crystal; space group; system; functional; theoretical band gap [eV]
monoclinic N8 Si3 Sn3; Cc; -; PBEsol; 1.42
NiAuSn4; P21/c; (001) surface, 6.6 Å film; HSE06; 0.00